[r2SCAN meta-GGA] kappa-carbide AlCo3C: site-projected magnetic moment of Co = 0.99 μB, site-projected magnetic moment of Al = -0.05 μB
[r2SCAN meta-GGA] MnNi2Te3 (C2/m, #12): site-projected magnetic moment of Mn = 3.90 μB
[r2SCAN meta-GGA] TiCuBaSe3 (Cmcm, #63): site-projected magnetic moment of Ti = 0.90 μB
[r2SCAN meta-GGA] Ti5B2As (I4/mcm, #140): site-projected magnetic moment of B = -0.04 μB
[r2SCAN meta-GGA] WV4Zr (F-43m, #216): site-projected magnetic moment of Zr = 0.03 μB, site-projected magnetic moment of V = 0.07 μB
[r2SCAN+U] ULaCa2O6 (Pc, #7): site-projected magnetic moment of U = 0.88 μB
[r2SCAN+U] K2NiPuO6 (I4/mmm): site-projected magnetic moment of Ni = 1.12 μB, site-projected magnetic moment of Pu = 1.30 μB
[r2SCAN+U] Mn2Ag5F12 (C2/m, #12): site-projected magnetic moment of Mn = 3.28 μB
[r2SCAN+rVV10] AgLuEuTe3 (Cmcm, #63): site-projected magnetic moment of Eu = 6.93 μB
[r2SCAN meta-GGA] Ga2Ce (P6/mmm, #191): site-projected magnetic moment of Ce = 0.94 μB
[r2SCAN+rVV10] SnMn2AgSe4 (I-42m, #121): site-projected magnetic moment of Mn = 4.24 μB, site-projected magnetic moment of Sn = -0.09 μB, site-projected magnetic moment of Se = -0.06 μB
[r2SCAN meta-GGA] Pt2Sc3Y2 (C2/m, #12): site-projected magnetic moment of Y = 0.17 μB, site-projected magnetic moment of Pt = 0.04 μB
[r2SCAN meta-GGA] Ti8MnCu3 (P4/mmm): site-projected magnetic moment of Mn = 3.50 μB
[r2SCAN meta-GGA] ordered Ba2.5Sr2.5In (C2/m, #12): site-projected magnetic moment of In = -0.08 μB
[r2SCAN+U] Rb3La3PuO8 (R-3m): site-projected magnetic moment of Pu = 3.57 μB
[r2SCAN meta-GGA] Mn9YSi2 (I4_1/amd, #141): site-projected magnetic moment of Y = -0.05 μB
[r2SCAN meta-GGA] Rh3FeZr8 (C222, #21): site-projected magnetic moment of Fe = 2.44 μB
[r2SCAN+U+rVV10] CrFr2I4 (I4/mmm, #139): site-projected magnetic moment of Cr = 3.84 μB
[r2SCAN meta-GGA] SnPd9Mn2 (P4/mmm, #123): site-projected magnetic moment of Mn = 4.17 μB
[r2SCAN+rVV10] LaMgSb2 (P4/nmm): site-projected magnetic moment of La = 0.10 μB
[r2SCAN meta-GGA] LaCm(PO4)2 (I-4m2, #119): local magnetic moment on Cm = 6.51 μB
[r2SCAN meta-GGA] Mn9NbTa2 (P1, #1): site-projected magnetic moment of Nb = -0.44 μB
[r2SCAN meta-GGA] CuRhFe2 (P4/mmm, #123): site-projected magnetic moment of Fe = 3.14 μB, site-projected magnetic moment of Rh = 0.76 μB, site-projected magnetic moment of Cu = 0.14 μB
[r2SCAN meta-GGA] YTa2Pd9 (P4/mmm): site-projected magnetic moment of Ta = 0.20 μB
[r2SCAN+U] U2ClF6 (C2/m): site-projected magnetic moment of U = 2.12 μB, site-projected magnetic moment of Cl = -0.03 μB
[r2SCAN meta-GGA] PaTi4S8 (R-3m): site-projected magnetic moment of Pa = 0.20 μB
[r2SCAN meta-GGA] EuHCl (europium hydride chloride) (P4/nmm, #129): site-projected magnetic moment of Eu = 6.71 μB
[r2SCAN meta-GGA] PuNp6N12 (R-3, #148): site-projected magnetic moment of Np = 1.84 μB, site-projected magnetic moment of Pu = 2.93 μB
[r2SCAN+rVV10] SnCa2SrN (P4/mmm, #123): site-projected magnetic moment of Sn = 0.09 μB
[r2SCAN+U] NiAg2K3F9 (P-3m1, #164): site-projected magnetic moment of Ag = 0.53 μB, site-projected magnetic moment of Ni = -1.62 μB
[r2SCAN meta-GGA] CrFe2 (P-3m1): site-projected magnetic moment of Cr = -0.75 μB, site-projected magnetic moment of Fe = 2.55 μB
[r2SCAN meta-GGA] AlGa3Co8Mn4 (R-3m, #166): site-projected magnetic moment of Al = -0.10 μB